Simulation summary

diamond-cubic germanium (space group Fd3̄m), (311) surface, 7.0 Å film, hydrogen-capped
functional: PBE
electron affinity (EA): 3.54 eV

Sr₂HfRuO₆ (space group I4/m), Cl substituting for O (ClO) (6-fold site), 8.33% Cl
functional: PBE
lattice parameter a: 5.742 Å
c: 8.426 Å
⟨d⟩ from the doped site to its 2 NNs: 2.390 Å
volume change per atom: 5.689 %